formula; system; method; remark; result
wz-AlN containing Mg and Hf at overall cation-site fractions of 25% and 25%, with the dopants filling consecutive (0001) cation layers in turn; stress-free, Al24Mg12Hf12N48 cell, lowest unconstrained path found for polarization reversal in 48 formula units; r2SCAN+rVV10; -; "cell volume per cation at the saddle point 23.48 Å³; c/a ratio at the transition state 1.368; calculated band gap (at the transition state) 2.83 eV"
polar o-HfO₂ with 6.25% of the cations replaced by Y and 1.56% of the O sites left vacant as compensation; (111) film at +1% biaxial strain, one quasi-random Hf30Y2O63 cell, lowest unconstrained path found for polarization reversal in 32 formula units; r2SCAN+rVV10; the saddle is unconfirmed; "cell volume per cation at the saddle point 33.61 Å³; calculated band gap (at the transition state) 4.40 eV"
vacancy-compensated Zr-doped rocksalt Zn₀.₆₇Mg₀.₃₃O (Zr on 2.08% and vacancies on 2.08% of all cation sites); stress-free, one quasi-random Zn30Mg16ZrO48 cell; r2SCAN+rVV10; -; volume per cation 19.11 Å³
Ca/W co-doped tetragonal Hf₀.₅Zr₀.₅O₂ (P42/nmc) with 3.12% Ca and 3.12% W on the cation sites; stress-free, one quasi-random Hf15Zr15CaWO64 cell; r2SCAN+rVV10; -; volume per cation 33.44 Å³
non-centrosymmetric orthorhombic Pca21 ZrO₂ co-substituted with N on 3.12% of the anion positions and H on 3.12% of the anion positions; stress-free, Zr32O60N2H2 cell, uniform polarization reversal with the polar and spacer layers swapping roles; r2SCAN+rVV10; -; "cell volume per cation at the saddle point 34.08 Å³; calculated band gap (at the transition state) 3.93 eV"
Mg/Mo co-doped tetragonal HfO₂ (P42/nmc) with 6.25% Mg and 6.25% Mo on the cation sites; stress-free, one quasi-random Hf28Mg2Mo2O64 cell; r2SCAN+rVV10; the tetragonal cell is distorted, and is tetragonal only on average; volume per cation 33.01 Å³
orthorhombic Pca2_1 Hf₀.₅Zr₀.₅O₂ with Al and Gd on 3.12% and 3.12% of the cation sites and compensating V_O on 1.56% of the O sites; stress-free, one quasi-random Hf15Zr15AlGdO63 cell; r2SCAN+rVV10; -; "volume per cation 33.75 Å³; average polar anion displacement relative to the fluorite structure 0.253 Å"
layered hexagonal (held flat) AlN with Mg on 25% of the cation sites and V on 12.5% of the cation sites; stress-free, one quasi-random Al30Mg12V6N48 cell; r2SCAN+rVV10; -; "volume per cation 20.42 Å³; c/a 1.244"
antipolar orthorhombic (Pbca) HfO2 with S on 1.56% of the anion sites; stress-free, Hf32O63S cell; r2SCAN+rVV10; -; volume per cation 33.18 Å³
Al,Cl-codoped polar orthorhombic ZrO₂ (Pca2₁) with Al on 6.25% of cation sites and Cl on 3.12% of anion sites; stress-free, one quasi-random Zr30Al2O62Cl2 cell, uniform polarization reversal with oxygen crossing the cation planes, through Pbcm; r2SCAN+rVV10; -; "cell volume per cation at the saddle point 33.43 Å³; calculated band gap (at the transition state) 4.09 eV"
(Be, O)-codoped Al₀.₇₅Sc₀.₂₅N in the layered hexagonal structure (buckling fixed at zero, 8.33% cation and 8.33% anion substitution, respectively); stress-free, one quasi-random Al32Sc12Be4N44O4 cell; r2SCAN+rVV10; -; "volume per cation 20.92 Å³; c/a 1.286"
wurtzite-structure ZnO with 25% of its cation sites occupied by Ca; (0001) film at +3% biaxial strain, one quasi-random Zn36Ca12O48 cell; r2SCAN+rVV10; -; "volume per cation 25.95 Å³; c/a 1.432; ⟨u⟩ 0.4170; average in-plane stress (positive = tensile, negative = compressive) 4.1 GPa"
antipolar orthorhombic (Pbca) ZrO2 with Y on 9.38% of the cation sites and V on 9.38% of the cation sites; stress-free, one quasi-random Zr26Y3V3O64 cell; r2SCAN+rVV10; -; volume per cation 33.49 Å³
polar orthorhombic (Pca21) Hf0.5Zr0.5O2 with Be on 3.12% of the cation sites and compensating vacancies on 1.56% of the O sites; (001) film at -2% biaxial strain, one quasi-random Zr16Hf15BeO63 cell, uniform polarization reversal with the polar and spacer layers swapping roles; r2SCAN+rVV10; -; "cell volume per cation at the saddle point 32.54 Å³; calculated band gap (at the transition state) 4.49 eV"
polar o-Hf₀.₇₅Zr₀.₂₅O₂ with 3.12% of the cations replaced by Ba and 1.56% of the O sites left vacant as compensation; stress-free, one quasi-random Hf23Zr8BaO63 cell, uniform polarization reversal with oxygen crossing the cation planes, through Pbcm; r2SCAN+rVV10; -; "cell volume per cation at the saddle point 32.93 Å³; calculated band gap (at the transition state) 4.09 eV"
cation-codoped polar orthorhombic HfO₂ containing Al (6.25% of cation sites) and W (3.12% of cation sites); stress-free, one quasi-random Hf29Al2WO64 cell, uniform polarization reversal with oxygen crossing the cation planes, through Pbcm; r2SCAN+rVV10; -; "cell volume per cation at the saddle point 31.93 Å³; calculated band gap (at the transition state) 3.01 eV"
zinc blende ZnS with Mg on 16.7% of the cation sites; stress-free, one quasi-random Zn40Mg8S48 cell; r2SCAN+rVV10; -; volume per cation 39.70 Å³
NaCl-type Al₀.₆₇Sc₀.₃₃N with 4.17% Mg and 4.17% Si substitution on the cation sublattice; stress-free, one quasi-random Al28Sc16Si2Mg2N48 cell; r2SCAN+rVV10; -; volume per cation 18.75 Å³
ZrO₂ + 12.5 at.% Y (cation basis), orthorhombic Pbca, antipolar, with 3.12% of O sites empty to balance the dopant charge; clamped to the polar phase's (111) plane at +2% biaxial strain, in its own lowest orientation, one quasi-random Zr28Y4O62 cell; r2SCAN+rVV10; -; "volume per cation 35.16 Å³; average in-plane stress (positive = tensile, negative = compressive) 5.5 GPa"
(Ca, O)-codoped Al₀.₇₅Sc₀.₂₅N in the layered hexagonal structure (buckling fixed at zero, 2.08% cation and 2.08% anion substitution, respectively); stress-free, one quasi-random Al35Sc12CaN47O cell; r2SCAN+rVV10; -; "volume per cation 21.44 Å³; c/a 1.253"
cation-codoped polar orthorhombic ZrO₂ containing Ba (6.25% of cation sites) and W (6.25% of cation sites); stress-free, one quasi-random Zr28Ba2W2O64 cell, uniform polarization reversal with oxygen crossing the cation planes, through Pbcm; r2SCAN+rVV10; -; "cell volume per cation at the saddle point 34.17 Å³; calculated band gap (at the transition state) 2.75 eV"
cation-codoped polar orthorhombic Hf₀.₅Zr₀.₅O₂ containing Sc (9.38% of cation sites) and V (9.38% of cation sites); stress-free, one quasi-random Hf13Zr13Sc3V3O64 cell, lowest unconstrained path found for polarization reversal in 32 formula units; r2SCAN+rVV10; -; "cell volume per cation at the saddle point 33.43 Å³; calculated band gap (at the transition state) 2.58 eV"
Hf₀.₅Zr₀.₅O₂ + 6.25 at.% Sr (cation basis), orthorhombic Pbca, antipolar, with 3.12% of O sites empty to balance the dopant charge; clamped to the polar phase's (001) plane at -2% biaxial strain, in its own lowest orientation, one quasi-random Hf15Zr15Sr2O62 cell; r2SCAN+rVV10; -; "volume per cation 33.73 Å³; average in-plane stress (positive = tensile, negative = compressive) -0.2 GPa"
polar orthorhombic Hf₀.₅Zr₀.₅O₂ (Pca2₁) with N on 3.12% of anion sites, charge-compensated by vacancies on 1.56% of O sites; clamped to the polar phase's (111) plane at -2% biaxial strain, in its own lowest orientation, one quasi-random Hf16Zr16O61N2 cell; r2SCAN+rVV10; -; "volume per cation 32.94 Å³; average in-plane stress (positive = tensile, negative = compressive) -7.6 GPa"